{"compound": "AuInGa2As2Te2", "space_group": "P-4m2", "method": "r²SCAN", "shear modulus [GPa]": 25, "Young's modulus [GPa]": 66}